## half-Heusler MnCoSb in F-43m
DFT-r2SCAN results
highest magnetic moment on any atom: 3.68 μB
magnetisation μ_0M: 0.73 T
absolute DOS spin polarization at E_F: 68 %
ferromagnetic stabilization energy relative to the lowest competing magnetic order: 9.3 meV per magnetic atom
measured: saturation moment per atom 1.4 μB (C1b)